First-principles data

We ran r2SCAN+rVV10 on R-3 MgPSe3(0001) on P63/mmc SrCuAs(10-12) and found that its work of separation is 0.57 J/m², its shortest distance across is 2.46 Å and its interface dipole is 0.93 eV. We ran r2SCAN+rVV10 on Rh2P(111) on CaIn2P2(0001) (remark: this method failed a lab check: work of separation) and found that its work of separation is 2.89 J/m².